First-principles data

Task: estimate the r²SCAN result for the (001) surface of ScAlGe (Cmcm) (ending in half a plane of Al over ScGe).
Answer: Δz of surface Al (positive away from the slab center) -0.13 Å

Task: estimate the r²SCAN result for the (010) surface plane of MgNi₂O₃(O₂) (Cmcm, no. 63) (outermost layer MgO₂, subsurface O).
Answer: Δz of surface Mg (positive away from the slab center) -0.34 Å and Δz of surface O (positive away from the slab center) -0.02 Å

Q: What does r²SCAN give for the (11-1) surface of monoclinic ZrO2 (P21/c) (ending in O over O and O)?
A: The Δz of surface O (positive away from the slab center) is -0.01 Å.

Q: What does r²SCAN give for the (101̄) surface plane of Ca₂AlSbO₆ (P2₁/c, no. 14) (outermost layer 2 O, subsurface O)?
A: The Δz of surface O (positive away from the slab center) is -0.17 Å.

Task: estimate the r²SCAN result for the (001) surface plane of Ti₃P (P4₂/n, no. 86) (outermost layer Ti, subsurface Ti and TiP).
Answer: Δz of surface Ti (positive away from the slab center) -0.07 Å

Q: What does r²SCAN give for the (101̄0) surface plane of TaFe₂ (P6₃/mmc, no. 194) (outermost layer half a layer of Fe, subsurface 2 Fe and Ta₂Fe)?
A: The Δz of surface Fe (positive away from the slab center) is -0.16 Å.

Task: estimate the r2SCAN+U result for the (01-12) surface of ScInW2O8 (P-3m1) (ending in O over O).
Answer: Δz of surface O (positive away from the slab center) -0.15 Å

Task: estimate the r²SCAN result for the (100) surface of A15 V3Ge (Pm-3n) (ending in half a plane of V over V2Ge).
Answer: Δz of surface V (positive away from the slab center) -0.03 Å